First-principles data

With HSE, we obtain for Al1 Ce1 Ga1 Zn2 in Imm2 a density of states within about 0.2 eV of the Fermi level of 0.202 states/eV per atom, a spin polarisation near the Fermi level of -0.28 % and a largest spin moment on one atom of 0.991 μB.

Calculations on Cd1 Mg5 O6 in P-3m1 with GGA-PBEsol (remark: without LO-TO splitting) yield a highest zone-center phonon frequency of 650 cm⁻¹.

With r²SCAN, we obtain for Na1 P1 Rb2 in P6$_{3}$/mmc (biaxially strained by +0.75% in the (0001) plane) a volume of 34.2 Å³ per atom.

With DD-r²SCANH, we obtain for Si2N2O in Cmc21 a computed band gap of 8.15 eV.